bulk HfF4 (C2/c), etch reaction HfF4(s) + 3 Hhfac(g) → HfF(hfac)3(g) + 3 HF(g)
functional: HSE06-D3(BJ)//r2SCAN+rVV10
remark: only r2SCAN+rVV10 has a lab check's verdict
overall reaction energy per atom removed: 1.92 eV

NiCl₂(101̄4) surface, reaction Ni* + 2 Cl* + dmpe(g) → Ni vacancy + NiCl2(dmpe)(g) (dmpe = 1,2-bis(dimethylphosphino)ethane) at a top Ni atom (originally bonded to 5 Cl), 1.44 nm² supercell
functional: HSE06-D3(BJ)//r2SCAN+rVV10
remark: not checked against measurements; another spin state is close in energy
overall reaction energy per atom removed: 0.64 eV

5-fold site on the GaF₃(011̄2) surface, reaction Ga* + 3 F* + 3 SiI4(g) → Ga vacancy + GaI3(g) + 3 SiFI3(g) at a top Ga atom (originally bonded to 5 F), 2.01 nm² supercell
functional: HSE06-D3(BJ)//r2SCAN+rVV10
remark: r2SCAN+rVV10 missed its lab check on which materials etch
overall reaction energy per atom removed: 1.06 eV

fluorinated β-Ga2O3(010), with 11.6 F per nm², reaction Ga* + 3 F* + HCl(g) → Ga vacancy + GaF2Cl(g) + HF(g) at a top Ga atom (originally bonded to 3 F and 2 O), 1.37 nm² cell
functional: r2SCAN+rVV10
remark: this method missed its lab check on which materials etch; the surface is metastable, as it has a lower form
overall reaction energy per atom removed: 4.55 eV